C$_{8}$H$_{18}$N$_{2}$O$_{4}$ [#12], at 1 GPa
functional: HSE06+D3(BJ)
remark: doubtful
direction-averaged hole mass m$_{h}$ (harmonic mean): 3.310 m_e

Ge4SSe3 [Pm]
functional: mBJ
direction-averaged hole mass m$_{h}$ (harmonic mean): 1.159 m_e

Hf$_{2}$N$_{2}$O [#12], -1% biaxial strain in the (001) plane
functional: DFT-PBEsol
direction-averaged hole mass m$_{h}$ (harmonic mean): 0.852 m_e
energy difference ΔE with respect to the unstrained lattice: 3.337 meV atom⁻¹
half-trace of the in-plane stress tensor (compression negative): -4.485 GPa

SnGe$_{3}$Se$_{3}$Te [#38]
functional: TASK
remark: doubtful
direction-averaged hole mass m$_{h}$ (harmonic mean): 0.114 m_e